According to r2SCAN, the point defect Ta_V in V₂AlC (P6₃/mmc, hexagonal) (remark: not checked against measurements) has a dissolution energy of Ta with elemental bulk Ta and V as reference states of 0.26 eV.

According to HSE06 at r²SCAN's lattice, the Al_In–Si_In complex in bixbyite In₂O₃ (Ia3̄, cubic) (charge +1, C1 symmetry, local vibrational mode: the 3rd highest of 8 found about its light atoms, mainly a stretch of O-Si) (remark: its lab check passed, but had no case like this; the structure may be metastable in r2SCAN; the defect has a further local mode, which wasn't calculated) has a harmonic wavenumber of 764 cm-1.